DFT results

| Formula | Space group | System | Theory | Remark | Result |
|---|---|---|---|---|---|
| aqueous cleavage of the Si-Ge bond of Si(OSiH3)(GeH3)2-GeH3 (a cluster model of SiGe under its native oxide) by F⁻ | - | extra explicit waters: 3, etchant: 1 M, mechanism: associative, path: alternative to the lowest found | ωB97M-V/SMD//B3LYP-D4 | this method missed its lab check; rough, as a constrained structure stands in for a saddle; ωB97M-V's barriers for Ge and SiGe are far above those from measured etch rates | activation free energy at 25 °C (largest rise from the reactants or any earlier minimum) 64.5 kJ/mol |
| amorphous In-Zn-O with In:Zn = 1:1 | - | O atom (bonded to 2 In and 2 Zn at 1.95 to 2.21 Å), quenched structure 1, no defects | LAK on r2SCAN geometries | such values missed their lab check; a learned potential made the glass | ¹⁷O QCC (C_Q) 1.13 MHz |
| beta-Si3N4 | P63/m | Ge on N's site, on the N site with 3 Si neighbours at a mean 1.73 Å, net spin 1 μB at charge +2 and 0 μB at charge +1 | HSE06 + one-dimensional multiphonon theory | one charge is never the lowest (negative U); such values missed their lab check badly, and real capture can be far faster | σ_p (direct multiphonon, 300 K, q = +1) 8.3e-23 cm²; σ_p (direct multiphonon, 150 K, q = +1) 5e-24 cm²; σ_p (direct multiphonon, 450 K, q = +1) 3.5e-22 cm²; C_p (300 K, direct multiphonon capture, defect charge q = +1 before capture) 9.7e-16 cm³/s; apparent activation energy E_σ for hole capture at charge +1, from the cross-section near 300 K 0.10 eV |
| solid Mo(C12H21N2)2(NtBu)O (C12H21N2 has SMILES Cc1c(C(C)(C)C)n[n-]c1C(C)(C)C) | - | P-1 molecular crystal with 4 formula units in the primitive unit cell | r2SCAN+rVV10//rev-vdW-DF2 | the same calculation in rev-vdW-DF2 missed its lab check on differences between like compounds | electronic sublimation energy (no vibrational corrections) 170.8 kJ/mol; ΔH_sub(298 K) estimated as ΔE_static − 2RT 165.9 kJ/mol |
| amorphous In-Ga-Zn oxide (In:Ga:Zn = 2:2:1) | - | In atom (neighbours O at 2.12, 2.16, 2.16 and 2.18 Å; H at 1.75 Å; nearest metal Ga at 3.24 Å; 1.75 Å from the defect) at interstitial H (charge -1; as H on metal; nearest metals In at 1.7 Å, Ga at 2.5 Å, Ga at 2.6 Å, Zn at 3.2 Å and Ga at 3.3 Å) | HSE06 on r2SCAN geometries | such values missed their lab check, which had only other elements; a learned potential made the glass; usually not the lowest form at this charge; includes a lasting rearrangement of the glass | ¹¹⁵In quadrupolar coupling constant C_Q -398 MHz; η_Q 0.36 |
| ε-NiIn | - | - | r2SCAN + Boltzmann transport with electron-phonon scattering | this method missed its lab check on Hall coefficients for a constant mean free path; so anisotropic that a polycrystal's value can lie far from the mean | 295 K ordinary Hall coeff. (low field, B along a, − for electrons, + for holes) 1.19 ×10⁻¹⁰ m³/C; 295 K low-field ordinary Hall coefficient (B along c, electrons negative, holes positive) -7.93 ×10⁻¹⁰ m³/C; directional mean of the ordinary Hall coefficient for ω_cτ ≪ 1 at 295 K (R_H < 0 for electrons) -1.85 ×10⁻¹⁰ m³/C; lattice-scattering-limited Hall mobility at 295 K based on averages over directions 23 cm² V⁻¹ s⁻¹ |
| amorphous-phase AlN | - | one He atom, solute at rest in its lowest-energy site in one amorphous cell, centred 2.1 Å from the nearest atom of the solute-free host, minimum solute–host separation r(He–Al) = 2.53 Å | r2SCAN+rVV10 | a learned potential made the glass; bonds of the glass change | He Bader charge -0.05 e; Δr_max of the host atoms 0.53 angstrom; strain energy of the glass network 0.06 eV |
| bare (0001) surface of α-Al2O3 | - | Cl atom (in Cl2HSi; bonded to Si, and to Al of the surface; one of 2 alike) of reacted SiHCl3 (split into Cl2HSi (on Al and O) and Cl (on Al)), adsorbate coverage of 0.73 per nm² | HSE06 ΔSCF on r2SCAN+rVV10 geometries | its lab check passed, but had no case like this; other products may be lower | Cl 2p3/2 XPS binding energy referred to the vacuum level of the surface before adsorption and calibrated to a single measured peak 205.92 eV |
| amorphous RuO2 film on Ru(0001) bearing 3.8 OH/nm² (model of the native oxide on Ru) | - | reaction MoCl5 → MoCl4* + Cl* at a full inhibitor layer of (dimethylamino)trimethylsilane (bound by SiMe3(NMe2) + H* → SiC3H9* + C2H7N; 2.5 per nm²), less one molecule per cell,, 1.57 nm² periodic slab, gas held at 10 Pa | transition-state theory on optB88-vdW//r2SCAN+rVV10 | not checked against measurements; its electronic state is in doubt; one patch of a glass that a learned potential made; the product can fall back, so it assumes a further step that takes 1 s; with estimated vibrations | log10 of the net rate per site in s⁻¹ at 250 °C, for this reaction in the absence of competing ones -2.3; log10 of the net rate per site in s⁻¹ at 400 °C, for this reaction in the absence of competing ones -3.9; log10 of the net rate per site in s⁻¹ at 550 °C, for this reaction in the absence of competing ones -5.8 |
| Al(NMe2)3 adsorbed on α-cristobalite SiO2(101) with 2.4 OSiMe3 and 2.4 OH per nm² | - | 0.61 intact molecules per nm² | r2SCAN+rVV10 | distant slab atoms move, so it may depend on the cell's size; one of several forms of this termination | minimum H-bond length, surface O-H···N (H···acceptor distance) 1.74 angstrom; largest Al-N bond length change upon adsorption 0.034 angstrom; largest C-N bond length change upon adsorption 0.015 angstrom; largest C-H bond length change upon adsorption -0.010 angstrom |
| V3PN | Cmcm | geometry optimized at the r²SCAN level, axis convention a < c < b | LAK | - | Sharvin conductance per unit area through the (111) plane 0.684 ×10¹⁵ S/m² |
| aqueous [MoF(OH)4(H2O)]⁻ | - | octahedral, triplet | ωB97M-V/SMD//B3LYP-D4 with 12 explicit outer waters | - | total outer-water charge (IAO) -0.30 e |
| Si4O5N2/Si(001) | - | Si dangling bond (backed by three Si, a model of the Pb1 centre) near the interface, 1.0 Å into the Si from interface 2, total charge 0, reaction: Si-H + HF → Si-F + H2 | HSE06 + transition-state theory with a kT/h prefactor | one path at one site in one model; not checked against measurements | log10 k_f (k_f in s⁻¹, ZPE-corrected) at 125 °C -3.4; log10 k_f (k_f in s⁻¹, ZPE-corrected) at 400 °C 3.5; log10(k_rev/s⁻¹) with zero-point energy correction at 125 °C -9.7; log10(k_rev/s⁻¹) with zero-point energy correction at 400 °C -0.2 |
| vacant O site near the boundary between non-crystalline Al2O3 and non-crystalline In3GaZn2O8 | - | 2.2 Å into the amorphous Al2O3 from interface 1, total charge 0, reaction: the O vacancy + H2 → 2 H on its cations | r2SCAN+rVV10 | one path at one site in one model; may include a change elsewhere in the stack; not checked against measurements | back-reaction barrier, E_b,rev 0.28 eV |
| Cu | Fm-3m | vacancy-mediated migration of Co, on the Cu sublattice, in a pair with one Cu vacancy | r²SCAN | this method missed its lab check on differences between solutes | E_a for diffusion, equilibrium c_v 1.98 eV; diffusion activation energy at constant vacancy concentration 0.83 eV |
| the reaction Ti(CH3CH(CH3)O)4(g) + 1/2 [AlCl3]2(g) + 7/2 H2(g) → TiAl(s) + 4 CH3CH(CH3)OH(g) + 3 HCl(g) | - | - | rev-vdW-DF2 | this method missed its lab check, putting depositions too far uphill | ΔE_elec of reaction 7.10 eV; reaction Gibbs energy at 200 °C with all gaseous species at partial pressures of 1 bar 5.68 eV; reaction Gibbs energy at 300 °C with all gaseous species at partial pressures of 1 bar 5.33 eV; reaction Gibbs energy at 400 °C with all gaseous species at partial pressures of 1 bar 4.99 eV |
| amorphous HfO2 with 6.7 F per nm² | - | reaction Hf(NH3)* + 4 F* → Hf vacancy + HfF4(NH3)(g) at a top Hf atom (originally bonded to 5 F and 1 O), 1.19 nm² cell | r2SCAN+rVV10 | not checked against measurements; a state may be metastable; one patch of a glass that a learned potential made; the surface is metastable, as it has a lower form | energy required for desorption of the etch product 4.70 eV |
| surface step CCCHO* + O* → CCCO* + OH* on the (10-15) face of ruthenium | - | - | harmonic transition-state theory on optB88-vdW//rev-vdW-DF2 | the same calculation in rev-vdW-DF2 missed its lab check on barriers | log10 of the forward reaction rate per site in s⁻¹ at unit coverages and 200 °C -3.6; log10 of the forward reaction rate per site in s⁻¹ at unit coverages and 300 °C -0.6; log10 of the forward reaction rate per site in s⁻¹ at unit coverages and 400 °C 1.5; log10 of the reverse reaction rate per site in s⁻¹ at unit coverages and 300 °C 0.6 |
| aqueous cleavage of the Si-F bond of Si(OSiH3)(OH)2-F (a cluster model of fluorinated SiO2) by OH⁻ | - | associative pathway, 3 additional explicit waters, etchant concentration 1 mol/L | LC-ωPBE-D3(BJ)/SMD//B3LYP-D4 | this method missed its lab check | activation free energy at 25 °C (largest rise from the reactants or any earlier minimum) 50.1 kJ/mol; log10 of the reaction rate per bond in 1/s from the Eyring equation at 25 °C with 1 M etchant 4.0 |
| amorphous mixed oxide of indium, gallium and zinc in the atomic proportions 2:1:3 | - | In atom (bonded to 5 O and 1 H; to 6 O without the defect; 2.26 Å from the defect) at an O vacancy holding one H (charge +1; as H on metal; the missing O was bonded to 2 In and 1 Zn; nearest metals Zn at 1.8 Å, In at 2.0 Å, In at 2.3 Å, In at 3.3 Å and Zn at 3.5 Å) | LAK on r2SCAN geometries | such values missed their lab check, which had only other elements; a learned potential made the glass | ¹¹⁵In quadrupolar coupling constant C_Q 310 MHz |
| gas-phase reaction Ir(Me-amd)3 → Ir(Me-amd)2 + Me-amd | - | Me-amd: N,N'-dimethylacetamidinato | a collision-limit estimate on r2SCAN-D4//PBE0-D3(BJ) | not checked against measurements | upper-limit estimate of log10(k_∞ / s⁻¹) at T = 200 °C -7.3; upper-limit estimate of log10(k_∞ / s⁻¹) at T = 300 °C -2.5; upper-limit estimate of log10(k_∞ / s⁻¹) at T = 400 °C 0.9 |
| Al3Li | Pm-3m | interstitial Al | r²SCAN | this method missed its lab check on diffusion in compounds; its lowest form is Al on Li's site plus Li interstitial | migration energy 0.13 eV; E_a of diffusion including the defect formation energy, stoichiometric compound at 300 °C 2.49 eV; migration barrier E_m (reference: lowest metastable intermediate on the minimum-energy path) 0.02 eV |
| pristine W(110) | - | tetrakis(tert-butoxo)hafnium adsorbed on a full inhibitor layer of 3-hexyne (bound by hexyne → C6H9* + ½ H2; 3.4 per nm²), less one molecule per cell,, A = 1.48 nm² per cell | rev-vdW-DF2//r2SCAN+rVV10 | not checked against measurements; its electronic state is in doubt | energy change on adsorption of the intact molecule (negative if bound) -0.88 eV |
| amorphous mixed oxide of indium, gallium and zinc in the atomic proportions 1:1:2 | - | Zn atom (neighbours O at 1.86, 1.88 and 2.00 Å; nearest metal Zn at 3.00 Å; 1.99 Å from the defect) at an O vacancy (charge +1; the missing O was bonded to 2 In and 2 Zn; nearest metals Zn at 2.0 Å, In at 2.1 Å, In at 2.3 Å, Zn at 2.5 Å and In at 3.2 Å) | HSE06 on r2SCAN geometries | a learned potential made the glass; this form is never the stable one in HSE06 | integrated s spin density within the atom's PAW sphere 0.010 electrons; p contribution to the atom's net spin in its projector augmented-wave (PAW) sphere 0.017 electrons; spin-up minus spin-down d occupation in the atom's PAW sphere 0.011 electrons |
| ZrO2(001) (monoclinic, clean surface) | - | etch step HCl(g) → Cl (on 2 Zr) + H (on 1 O) (HCl splitting its H-Cl bond, starting over Zr and O), simulation cell of 1.07 nm² | r2SCAN+rVV10 | not checked against measurements; no saddle was found; the surface is metastable, as it has a lower form | E_a from the start of the path 0.00 eV |
| bare RuAl(110) | - | surface Ru atom (bonded to 6 Al and 4 Ru, and to C and Si of the adsorbate; 0.2 Å above the adsorbate-free surface's top heavy atom) beside reacted SiMe3Cl (split into C2H6Si (on Ru), CH3 (on Ru) and Cl (on Al and Ru)), coverage 1.00 per nm² | r2SCAN+rVV10 | other products may be lower | minimum Ru–Al bond length 2.60 angstrom; maximum Ru–Al bond length 2.79 angstrom; smallest bonded Ru–Ru distance 2.81 angstrom; maximum Ru–Ru bond length 3.14 angstrom; Ru–C bond length to the adsorbate 2.20 angstrom; Ru–Si bond length to the adsorbate 2.37 angstrom |
| LiRh2Ge | Fm-3m | r2SCAN structure | LAK | - | Sharvin conductance per unit area through the (001) plane 0.693 ×10¹⁵ S/m²; Sharvin conductance per unit area through the (110) plane 0.672 ×10¹⁵ S/m²; Sharvin conductance per unit area through the (111) plane 0.680 ×10¹⁵ S/m² |
| Ni(111) with adsorbed CH3C(O)2CHC(CH3)O | - | - | RPBE//rev-vdW-DF2 | the same calculation in rev-vdW-DF2 missed its lab check; some starts fell apart, so it may be short-lived | formation energy (gas-phase references: CH4, H2O, H2) 8.24 eV |
| C substituting for Si at the coincidence interface of Si-terminated CoSi2(111) with N-terminated WC-type TaN(0001) | - | one solute atom per 0.86 nm², matched at 7:12 surface cells, rotated by 10.9°, TaN strained by -2.2% and -2.2% | PBEsol | not checked against measurements; an idealized interface, with no sites tried inside the TaN; a lower structure may exist; the clean interface may be only metastable | min E_seg vs. substitutional solute in bulk CoSi2 (E_seg < 0: segregation favored) -0.98 eV |
| otherwise H-covered Si(111) | - | reaction SiCl4(g) → SiCl3* + Cl* (dissociative adsorption) at two neighbouring top atoms (bare Si and bare Si), 1.15 nm² cell | transition-state theory on HSE06-D3(BJ)//r2SCAN+rVV10 | r2SCAN+rVV10 missed its lab check on barriers | log₁₀ of the rate of crossing the barrier from the gas, per free site, in s⁻¹, at p = 1 Torr and T = 400 °C 2.0; log₁₀ of the rate of crossing the barrier from the gas, per free site, in s⁻¹, at p = 1 Torr and T = 600 °C 2.0; log₁₀ of the rate of crossing the barrier from the gas, per free site, in s⁻¹, at p = 1 Torr and T = 800 °C 2.1; log₁₀ of the rate of crossing the barrier from the gas, per free site, in s⁻¹, at p = 1 Torr and T = 1000 °C 2.2; log₁₀ of the first-order rate constant for reaction from the adsorbed state, in s⁻¹, at 400 °C 9.0; log₁₀ of the first-order rate constant for reaction from the adsorbed state, in s⁻¹, at 600 °C 9.8 |
| one W atom on free-standing graphene with a six-atom hole (one ring) | - | - | r2SCAN+rVV10 | not checked against measurements; the atom falls into the opening, which then holds it; leaving the opening costs more | barrier to cross the sheet from its landing position 0.00 eV |
| [Sn(NH3)3(H2O)2]²⁺(aq) | - | roughly square pyramidal, singlet | ωB97M-V/SMD//B3LYP-D4 with no outer waters | - | lowest Wiberg bond order from Sn to ammonia 0.42; highest Wiberg bond order from Sn to ammonia 0.47; lowest Sn–OH2 Wiberg bond index 0.13; maximum Sn–OH₂ Wiberg bond index 0.14 |